Formula	System	Functional	Remark	Stable charge across the gap of Si [e]
substitutional Sn on the Si site near the Si(001) surface covered with Si4O5N2	z = 1.2 Å into a-Si4O5N2 (z = 0 at interface 2), bonding neighbors: 1 N, 3 O	TASK	one site in one model; shallow levels aren't counted; includes a wider rearrangement of the stack	0.00
regular Si atom (as a self-trapping site) near the interface of SiO2 on Si(001) (model 4)	layer: amorphous SiO2, distance from interface 1: 2.9 Å, bonded atoms: 4 O	r2SCAN meta-GGA	one site in one model; shallow levels aren't counted	0.00